DFT results

Zr2MoAu (Fm-3m)
functional: DFT (PBEsol)
stiffness matrix element C44: 67.96 GPa
Drude plasma energy ħω_p averaged over directions: 4.935 eV
orientation-averaged ρλ product: 9.627 10⁻¹⁶ Ω m²
polycrystalline Poisson's ratio ν (Hill average): 0.354
longitudinal sound speed in the polycrystalline material: 4.677 km s⁻¹
shear sound speed (polycrystalline): 2.224 km s⁻¹

rhombohedral ordered Ga0.25Al0.75Sb0.25As0.75 (R3m, #160), -1.2% uniaxial strain along [1-100]
functional: r2SCAN meta-GGA
lowest optical phonon frequency at Γ (imaginary shown as negative): 47.37 cm^-1